r²SCAN gives an O atom (bonded to 2 In and 1 Ga; 3.88 Å from the defect) at interstitial H (charge -1; as a hydroxyl; nearest metals Ga at 2.5 Å, In at 2.7 Å, Ga at 3.2 Å, In at 3.2 Å and Ga at 3.5 Å) in amorphous In-Ga-Zn oxide (In:Ga:Zn = 2:2:1) (remark: not checked against measurements; a learned potential made the glass; it may ionize in a larger cell; metals trap two of the electrons, and in HSE06 such forms are almost never as stable as charge +1; includes a lasting rearrangement of the glass; without the cell's charged background, about 0.2 eV higher per unit of positive charge; with the core hole its sign may differ) an initial-state O 1s binding-energy shift (relative to its element's mean in the defect-free film) of 0.04 eV and an initial-state O 1s binding-energy shift (relative to the same atom without the defect) of -0.22 eV.
r2SCAN+rVV10//rev-vdW-DF2 predicts that scission of chemisorbed C2H2 into adsorbed CHC and adsorbed H on CsCl-type RuSi(110) with Ru/Si termination (remark: not checked against measurements) has a reaction energy (each species adsorbed separately) of 0.42 eV.